Simulation summary

## zinc-blende boron nitride, Sn hopping between interstitial positions, q=+2
CCSD(T) embedded in RPA+ results
remark: this method missed its lab check
migration energy barrier for 3D percolation: 7.11 eV

## tetragonal strontium titanium trioxide, N hopping between interstitial positions, q=-1
DFT-r2SCAN results
remark: this method missed its lab check
migration energy barrier for 3D percolation: 1.26 eV

## SiC, Al migration by the interstitial mechanism, 3C, charge +3
DFT-r2SCAN results
remark: this method missed its lab check
migration energy barrier for 3D percolation: 3.07 eV

## zinc-blende boron monoarsenide, W hopping between interstitial positions, q=0
RPA+ on HSE06's orbitals results
remark: In r2SCAN the search met a form with two or more host atoms on other elements' sites, 2.8 eV under the path's top; r2SCAN's value in the smaller cell, where this and the later corrections are taken, differs from the larger cell's by 0.29 eV; this method missed its lab check
migration energy barrier for 3D percolation: 3.39 eV

## polar orthorhombic hafnium(IV) oxide, C–vacancy pair moving on the O sublattice, q=-2
DFT-r2SCAN results
migration barrier along [0 0 1]: 3.01 eV
max. E_TS over solute jumps: 3.01 eV
upper-bound migration barrier for 2D percolation within the (1 0 0) plane: 3.05 eV
E_m (3D, upper bound): 3.14 eV

## aluminium nitride (AlN), La–vacancy pair moving on the Al sublattice, q=-3
DFT-HSE06 results
migration energy in the (0 0 1) plane: 3.26 eV

## zirconium triselenide (ZrSe₃) [P2₁/m], Se vacancy hopping, path: the easiest
r2SCAN+rVV10 on a learned potential's paths results
migration energy: 1.69 eV

## monoclinic zirconium(IV) oxide, Cl–vacancy pair moving on the O sublattice, q=+1
RPA+ on HSE06's orbitals results
remark: At the highest saddle the closed shell isn't the lowest electronic state; this method missed its lab check
diffusion barrier in the (1 0 0) plane: 2.62 eV

## pabstite (BaO₉Si₃Sn), Ba vacancy hopping, ion charge: 2, path: the easiest
HSE06 on a learned potential's paths results
migration energy: 1.62 eV

## elemental silicon (Si), N–vacancy pair moving on the Si sublattice, q=-1, unpaired electrons: 2
DFT-r2SCAN results
migration energy (E_m) for three-dimensional transport: 2.84 eV
max. E_TS over solute jumps: 2.84 eV

## HfZrO4 [Pc], W migration by the interstitial mechanism, ordered ferroelectric, charge +2
DFT-HSE06 results
migration barrier along [0 0 1]: 3.04 eV

## ZrSiO4 [I41/amd], Ti migration by the interstitial mechanism, zircon-type, charge +2, unpaired electrons: 2
DFT-r2SCAN results
migration barrier along [0 0 1]: 0.31 eV
E_m (3D, upper bound): 2.86 eV

## wurtzite beryllium monoxide, Si hopping between interstitial positions, q=0
DFT-r2SCAN results
remark: The test that the top is a first-order saddle didn't settle
migration energy in the (0 0 1) plane: 0.54 eV
E_m (3D, upper bound): 0.82 eV

## bixbyite yttrium sesquioxide, As hopping between interstitial positions, q=+3
RPA+ on r2SCAN's orbitals results
remark: this method missed its lab check
migration energy barrier for 3D percolation: 2.12 eV

## α-quartz silicon(IV) oxide, Au hopping between interstitial positions, q=-1
DFT-HSE06 results
remark: this method missed its lab check
migration barrier along [0 0 1]: 0.40 eV

## gallium monoarsenide (GaAs), N hopping between interstitial positions, q=-1
DFT-r2SCAN results
migration energy (E_m) for three-dimensional transport: 1.61 eV

## α-quartz germanium(IV) oxide, Li hopping between interstitial positions, q=+1
RPA+ on r2SCAN's orbitals results
remark: this method missed its lab check
migration barrier along [0 0 1]: 0.19 eV

## WS2 [P63/mmc], Ca migration by the interstitial mechanism, bulk 2H, charge +2
DFT-r2SCAN results
remark: r2SCAN's barrier changed by -0.29 eV from the smaller supercell to the larger, so it may not be converged in the cell's size
migration energy in the (0 0 1) plane: 1.59 eV

## zinc monoxide (ZnO), He hopping between interstitial positions, q=0
RPA+ on r2SCAN's orbitals results
remark: this method missed its lab check
migration barrier along [0 0 1]: 0.98 eV

## β-gallium sesquioxide, C hopping between interstitial positions, q=0
CCSD(T) embedded in RPA+ results
remark: this method missed its lab check
migration barrier along [0 1 0]: 1.86 eV

## diamond-cubic carbon, vanadium hopping between interstitial positions, q=0, unpaired electrons: 1
RPA+ on r2SCAN's orbitals results
migration energy barrier for 3D percolation: 2.05 eV

## zinc telluride (ZnTe), Mg hopping between interstitial positions, q=+2
DFT-HSE06 results
remark: this method missed its lab check
migration energy barrier for 3D percolation: 0.63 eV

## MoS2 [P63/mmc], La migration by the interstitial mechanism, bulk 2H, charge +3
DFT-HSE06 results
remark: r2SCAN's barrier changed by -0.38 eV from the smaller supercell to the larger, so it may not be converged in the cell's size
migration energy in the (0 0 1) plane: 1.78 eV

## Si3N4 [P63/m], Fe migration by the interstitial mechanism, β-phase, charge +1, unpaired electrons: 3
DFT-r2SCAN results
migration barrier along [0 0 1]: 0.54 eV

## bixbyite diindium trioxide, Ta hopping between interstitial positions, q=+5
DFT-HSE06 results
remark: In r2SCAN a form with the displaced host atom further from the guest, or the host further rearranged, lies up to 1.2 eV below the lowest compact form
migration energy (E_m) for three-dimensional transport: 1.57 eV

## GeIr₅Sc₂ [Pbam], Ir vacancy hopping, path: the easiest
r2SCAN on a learned potential's paths results
migration energy: 2.18 eV

## corundum aluminum(III) oxide, Ca–vacancy pair moving on the Al sublattice, q=-4
DFT-HSE06 results
remark: 2 of the search's elastic bands or relaxations gave no result, which could hide a lower path; The guest and the vacancy have formal charges of one sign, so they may repel, and be kept together only by the definition
migration energy in the (0 0 1) plane: 2.52 eV
max. E_TS over solute jumps: 2.51 eV

## bixbyite scandium sesquioxide, Zn hopping between interstitial positions, q=+2
DFT-HSE06 results
migration energy (E_m) for three-dimensional transport: 0.78 eV

## TiO2, Mg migration by the interstitial mechanism, rutile, charge +2
DFT-HSE06 results
remark: this method missed its lab check
migration barrier along [0 0 1]: 0.37 eV

## TiSi2 [Fddd], Ta migration by the vacancy mechanism, C54, on Ti's site, paired with a vacancy of Ti
DFT-r2SCAN results
migration energy (E_m) for three-dimensional transport: 4.96 eV
max. E_TS over solute jumps: 4.96 eV

## rock-salt zirconium(III) nitride, F hopping between interstitial positions
DFT-r2SCAN results
migration energy (E_m) for three-dimensional transport: 1.77 eV

## orthorhombic plumbous oxide, Pb vacancy hopping, ion charge: 2, path: the easiest
r2SCAN+rVV10 on a learned potential's paths results
migration energy: 0.46 eV